Simulation summary

β-Si₃N₄, Ge_N, on the N site with 3 Si neighbours at a mean 1.73 Å, net spin 1 μB at charge +2 and 0 μB at charge +1
functional: DD-r2SCAN
remark: one charge is never the lowest (negative U)
total mass-weighted distortion ΔQ (+2/+1): 1.31 amu^½ Å
max. atomic displacement, +2/+1: 0.12 Å

diamond cubic Si, Tcᵢ, net spin 0 μB at charge +1 and 1 μB at charge 0
functional: DD-r2SCAN
total mass-weighted distortion ΔQ (+1/0): 0.40 amu^½ Å
max. atomic displacement, +1/0: 0.01 Å

InGaZnO4 in P2/m, Re on Ga's site, with its cations ordered, net spin 2 μB at charge +2 and 3 μB at charge +1
functional: r2SCAN
remark: one charge would lose its carrier to a band
total mass-weighted distortion ΔQ (+2/+1): 3.94 amu^½ Å
max. atomic displacement, +2/+1: 0.21 Å

ZrHfO₄ in #7, V_Zr, net spin 0 μB at charge -2 and 1 μB at charge -3, in a metastable form at charge -2
functional: DD-r2SCAN
remark: one charge is never the lowest (negative U)
total mass-weighted distortion ΔQ (-2/-3): 5.00 amu^½ Å
max. atomic displacement, -2/-3: 0.54 Å

diamond-cubic Ge in Fd-3m, Ti on Ge's site, net spin 0 μB at charge 0 and 1 μB at charge -1
functional: DD-r2SCAN
total mass-weighted distortion ΔQ (0/-1): 1.01 amu^½ Å
max. atomic displacement, 0/-1: 0.02 Å

α-GaN, Co_Ga, net spin 5 μB at charge +1 and 4 μB at charge 0
functional: DD-r2SCAN
total mass-weighted distortion ΔQ (+1/0): 0.91 amu^½ Å
max. atomic displacement, +1/0: 0.05 Å

baddeleyite-type HfO₂, La_Hf-Hᵢ associate, net spin 1 μB at charge -1 and 0 μB at charge -2, in a metastable form at charge -1
functional: HISS
remark: one charge is never the lowest (negative U)
total mass-weighted distortion ΔQ (-1/-2): 4.91 amu^½ Å
max. atomic displacement, -1/-2: 0.56 Å

4H-SiC in #186, Rhᵢ, net spin 1 μB at charge +2 and 2 μB at charge +1
functional: HISS
remark: the spin is unsure
total mass-weighted distortion ΔQ (+2/+1): 1.19 amu^½ Å
max. atomic displacement, +2/+1: 0.08 Å

interstitial-type O defect near the boundary of non-crystalline HfO₂ on non-crystalline InGaZnO₄, 3.9 Å into the amorphous HfO2 from interface 1, bonded to 3 Hf + 1 O at charge +2, bonded to 3 Hf at charge -2
functional: HSE06
remark: one site in one model; the glass itself may hold the carrier; includes a wider rearrangement of the stack; the defect moves or rebonds away from this site; not converged with the cell's size; its depth differs with its charge; this method missed its lab check; includes rebonding
mass-weighted distortion ΔQ (+1/-2): 50.6 amu^½ Å

quartz (SiO₂) in #154, Re_Si, net spin 1 μB at charge +2 and 2 μB at charge +1
functional: HSE06
total mass-weighted distortion ΔQ (+2/+1): 2.38 amu^½ Å
max. atomic displacement, +2/+1: 0.27 Å

monoclinic ZrO₂ in #14, Re_Zr, net spin 3 μB at charge 0 and 2 μB at charge -1
functional: HSE06
total mass-weighted distortion ΔQ (0/-1): 1.31 amu^½ Å
max. atomic displacement, 0/-1: 0.14 Å

wurtzite AlN in P63mc, Ru on Al's site, net spin 0 μB at charge +1 and 1 μB at charge 0
functional: HSE06
total mass-weighted distortion ΔQ (+1/0): 1.30 amu^½ Å
max. atomic displacement, +1/0: 0.16 Å

zinc-blende SiGe, Se_Si, an ordered alloy, net spin 0 μB at charge +2 and 1 μB at charge +1
functional: r2SCAN
total mass-weighted distortion ΔQ (+2/+1): 0.60 amu^½ Å
max. atomic displacement, +2/+1: 0.02 Å